Computed values

[r2SCAN] a Si vacancy near the interface of pseudomorphic Si0.75Ge0.25 on Si(001), 0.7 Å into the Si from interface 1, at a site bonded to 4 Si, Fermi level at the VBM of Si0.75Ge0.25, against Si (remark: one site in one model; a nearby site is lower; a lower state of another sort isn't counted; not checked against measurements): formation energy (q = +2) = 4.37 eV, formation energy (q = +1) = 4.09 eV, formation energy (q = 0) = 3.92 eV, formation energy (q = -1) = 4.19 eV
[DD-PBE0] (O2)_i in a-InZnO (In:Zn = 1:3), at a site beside a void where it rests at charge 0 as a triplet O2 molecule, with O bonded to Zn at 2.36 Å, and O bonded to Zn at 2.31 Å, Fermi level at the conduction band minimum, against O2 gas (remark: a learned potential made the glass; not checked against measurements, and a related check on crystals missed; without dispersion; one site in one model): defect formation energy, q = -1 = 1.15 eV, defect formation energy, q = -2 = 0.29 eV
[optB88-vdW//rev-vdW-DF2] HCOO adsorbed on Rh(111) with an Cl precoverage of 6.0 nm⁻², 1.01 nm² cell (remark: the same calculation in rev-vdW-DF2 missed its lab check on clean surfaces): formation energy referenced to gas-phase H2O, CH4 and H2 = 1.23 eV, weakening of adsorption relative to the clean surface (positive if weaker) = 0.25 eV
[PBEsol on r2SCAN geometries] TiN (Fm-3m), neutral N vacancy (remark: not checked against measurements): defect formation energy with N2 as the reference = 2.77 eV
[optB88-vdW//rev-vdW-DF2] Ru(CH3C(O)CHC(CH2)O)(acac)2 adsorbed on Ru(10-15), acac: acetylacetonate (remark: the same calculation in rev-vdW-DF2 missed its lab check): formation energy relative to Ru(s), CH4(g), H2O(g) and H2(g) = 10.71 eV
[DD-PBE0] hydrogen interstitial defect in amorphous In-Ga-Zn oxide of metal composition In:Ga:Zn = 2:1:1, mean over sites, Fermi level at the conduction band minimum, against ½H2 (remark: a learned potential made the glass; not checked against measurements): defect formation energy, q = +1 = -0.45 eV, E_f (q = -1, hydride only at q = -1) = 0.89 eV
[r2SCAN] (N2)_i in amorphous In–Ga–Zn–O (In:Ga:Zn = 1:4:1), at a site beside a void where it rests at charge 0 as an N2 molecule, with N bonded to no metal, and N bonded to no metal, Fermi level at the conduction band minimum, against N2 gas (remark: a learned potential made the glass; not checked against measurements; without dispersion; one site in one model): defect formation energy, q = 0 = 1.54 eV
[r2SCAN] O interstitial defect in amorphous InGaZnO4, cooling rate = 3 K/ps, at a site where it rests at charge 0 as a peroxide ion, with O bonded to Zn at 1.97 Å, Ga at 2.11 Å, In at 2.29 Å, and O bonded to Zn at 2.08 Å, Zn at 2.14 Å, Fermi level at the conduction band minimum, against ½O2 (remark: a learned potential made the glass; not checked against measurements, and a related check on crystals missed; one site in one model): defect formation energy, q = -2 = -0.77 eV
[HSE06] one Cl atom replacing one O atom in amorphous In-Ga oxide (In:Ga atomic ratio 2:1), at an O site originally bonded to Ga at 1.90 Å, In at 2.14 Å, In at 2.20 Å, In at 2.43 Å, Fermi level at the conduction band minimum, against ½Cl2 and ½O2 (remark: a learned potential made the glass; not checked against measurements; one site in one model): defect formation energy, q = +1 = 2.35 eV
[r2SCAN] +2 charge state of a peroxide created by self-trapping of holes in a-Ga-Zn-O (Ga-to-Zn ratio of 1 to 1), on atoms within a few Å of an O site at the top of the valence band, originally bonded to Ga at 1.81 Å, Zn at 1.88 Å, Zn at 1.96 Å, Fermi level at the conduction band minimum, against the perfect film (remark: a learned potential made the glass; not checked against measurements, and a related check on crystals missed; one site in one model; includes a lasting rearrangement of the glass; the holes would rather be in the valence band): defect formation energy, q = +2 = 4.16 eV
[optB88-vdW//rev-vdW-DF2] Mo(N(CH3)2)N adsorbed on Mo/N-terminated β-Mo2N(001) (remark: the same calculation in rev-vdW-DF2 missed its lab check): formation energy relative to Mo(s), CH4(g), NH3(g) and H2(g) = 1.16 eV
[optB88-vdW//rev-vdW-DF2] AlH2Cp adsorbed on Al/Ir-terminated IrAl(110) (remark: the same calculation in rev-vdW-DF2 missed its lab check; a bond is so stretched that an adsorbate may be little more than its pieces): formation energy (against AlH2Cp(g)) = -3.70 eV, reaction energy of formation from solid aluminum, gaseous CH4 and gaseous H2 = 2.70 eV
[HSE06] N_O in amorphous In-Ga-Zn-O (In:Ga:Zn = 5:1:3), at an O site originally bonded to Ga at 1.79 Å, Zn at 1.88 Å, In at 2.10 Å, Fermi level at the conduction band minimum, against ½N2 and ½O2 (remark: a learned potential made the glass; not checked against measurements, and a related check on crystals missed; one site in one model): defect formation energy, q = +1 = 4.74 eV, defect formation energy, q = -1 = 4.87 eV
[HISS] interstitial H near the a-SiO2/a-InGaZnO4 interface in structure model 2, 0.6 Å into the amorphous InGaZnO4 from interface 1, bonded to 1 O at charge +1, bonded to 1 In + 1 Zn at charge -1, Fermi level at the VBM of amorphous InGaZnO4, against H2 molecules (remark: one site in one model; not checked against measurements): formation energy (q = -1) = 3.84 eV
[rev-vdW-DF2] SiCl adsorbed on the (010) surface of NiSi with mixed Ni/Si termination (lattice parameters b < a < c) (remark: this method missed its lab check): formation energy referenced to gas-phase SiH4, HCl and H2 = -1.85 eV
[r2SCAN+rVV10//rev-vdW-DF2] OCCHCO_ads on cobalt (0001) (remark: the same calculation in rev-vdW-DF2 missed its lab check): formation energy referenced to gas-phase H2O, CH4 and H2 = 4.95 eV
[HISS] O vacancy in the vicinity of the a-InGa3Zn2O8/a-HfO2 interface, 0.7 Å into the amorphous InGa3Zn2O8 from interface 2, at a site bonded to 1 Ga + 1 Hf + 1 Zn, Fermi level at the VBM of amorphous InGa3Zn2O8, against O2 molecules (remark: one site in one model; not checked against measurements): formation energy (q = +1) = 1.84 eV, formation energy (q = 0) = 5.02 eV
[RPBE//rev-vdW-DF2] tmm adsorbed on Al-terminated RuAl(100), tmm: trimethylenemethane (remark: the same calculation in rev-vdW-DF2 missed its lab check): formation energy ΔEf with respect to gaseous CH4 and H2 = 3.70 eV
[r2SCAN] N on O's site in amorphous In-Ga-Zn oxide (In:Ga:Zn = 2:2:1), at an O site originally bonded to Ga at 1.79 Å, In at 2.10 Å, In at 2.12 Å, Fermi level at the conduction band minimum, against ½N2 and ½O2 (remark: a learned potential made the glass; not checked against measurements, and a related check on crystals missed; a single hole may be bound too weakly; one site in one model): defect formation energy, q = 0 = 4.53 eV
[DD-PBE0] fluorine interstitial defect in amorphous In-Ga-Zn oxide of metal composition In:Ga:Zn = 2:1:2, at a site where it rests at charge -1 as a fluoride ion, with F bonded to Zn at 1.97 Å, In at 2.32 Å, Fermi level at the conduction band minimum, against ½F2 (remark: a learned potential made the glass; not checked against measurements; one site in one model): defect formation energy, q = -1 = -3.30 eV
[r2SCAN+rVV10//rev-vdW-DF2] CH3CH2CH2C_ads on nickel (111) (remark: the same calculation in rev-vdW-DF2 missed its lab check): formation energy ΔEf with respect to gaseous CH4 and H2 = 2.80 eV
[r2SCAN] (O2)_i in a-InZnO (In:Zn = 2:1), at a site beside a void where it rests at charge 0 as a triplet O2 molecule, with O bonded to no metal, and O bonded to no metal, Fermi level at the conduction band minimum, against O2 gas (remark: a learned potential made the glass; not checked against measurements, and a related check on crystals missed; without dispersion; one site in one model; in a larger cell the conduction band may take its electrons): defect formation energy, q = -2 = 0.13 eV
[r2SCAN+rVV10//rev-vdW-DF2] Ni(CH3)Cl adsorbed on NiAl(110) exposing both Al and Ni atoms (remark: the same calculation in rev-vdW-DF2 missed its lab check): formation energy relative to Ni(s), CH4(g), HCl(g) and H2(g) = -0.06 eV
[rev-vdW-DF2] Mo(C2H4)I3 adsorbed on Mo(110) (remark: this method missed its lab check; some starts fell apart, so it may be short-lived): formation energy relative to Mo(s), CH4(g), HI(g) and H2(g) = -5.46 eV
[HISS] interstitial oxygen in amorphous indium zinc oxide (In:Zn = 5:1), at a site where it rests at charge 0 as a peroxide ion, with O bonded to In at 2.31 Å, In at 2.36 Å, In at 2.42 Å, and O bonded to Zn at 2.06 Å, In at 2.20 Å, In at 2.39 Å, Fermi level at the conduction band minimum, against ½O2 (remark: a learned potential made the glass; not checked against measurements, and a related check on crystals missed; one site in one model): defect formation energy, q = 0 = 0.14 eV, defect formation energy, q = -2 = -1.32 eV
[r2SCAN] fluorine interstitial defect in amorphous In-Ga-Zn oxide of metal composition In:Ga:Zn = 1:3:2, at a site where it rests at charge -1 as a fluoride ion, with F bonded to Ga at 2.01 Å, Zn at 2.10 Å, Fermi level at the conduction band minimum, against ½F2 (remark: a learned potential made the glass; not checked against measurements; one site in one model): defect formation energy, q = -1 = -3.04 eV
[optB88-vdW//rev-vdW-DF2] PH2/Mo5Si3(110) (Si-terminated) (remark: the same calculation in rev-vdW-DF2 missed its lab check): formation energy ΔEf with respect to gaseous PH3 and H2 = -1.79 eV
[r2SCAN+rVV10//rev-vdW-DF2] P2 adsorbed on Si-terminated PtSi(011) (axes b < a < c) (remark: the same calculation in rev-vdW-DF2 missed its lab check): formation energy ΔEf with respect to gaseous PH3 and H2 = -1.12 eV
[HSE06] interstitial fluorine in amorphous gallium zinc oxide (Ga:Zn = 5:1), at a site where it rests at charge -1 as a fluoride ion, with F bonded to Ga at 1.94 Å, Ga at 2.02 Å, Fermi level at the conduction band minimum, against ½F2 (remark: a learned potential made the glass; not checked against measurements; one site in one model): defect formation energy, q = -1 = -3.68 eV
[HSE06 (relaxed in HSE06)] (O2)_i in amorphous In–Ga–Zn–O (In:Ga:Zn = 5:1:6), at a site beside a void where it rests at charge 0 as a triplet O2 molecule, with O bonded to no metal, and O bonded to no metal, Fermi level at the conduction band minimum, against O2 gas (remark: a learned potential made the glass; not checked against measurements, and a related check on crystals missed; without dispersion; one site in one model): defect formation energy, q = 0 = 0.78 eV, defect formation energy, q = -1 = 0.08 eV, defect formation energy, q = -2 = 0.30 eV
[RPBE//rev-vdW-DF2] atomic H adsorbed on Si-terminated C54-TiSi2(111) precovered with 4.4 CH3CH(CH3)O per nm², 1.36 nm² cell (remark: the same calculation in rev-vdW-DF2 missed its lab check on clean surfaces; the surface itself rearranges; the layer has a lower arrangement that the search missed; the search may have missed a lower arrangement of the layer): formation energy w.r.t. H2 gas = -0.17 eV, weakening of adsorption relative to the clean surface (positive if weaker) = -0.04 eV
[HSE06] an O vacancy near the interface of HfO2 on Si(001), 0.3 Å into the amorphous HfO2 from interface 1, the upper (001) face of Si against HfO2, at a site bonded to 1 Hf + 2 Si, Fermi level at the VBM of Si, against O2 molecules (remark: one site in one model; a lower structure may be missing; not checked against measurements): formation energy (q = +2) = 5.18 eV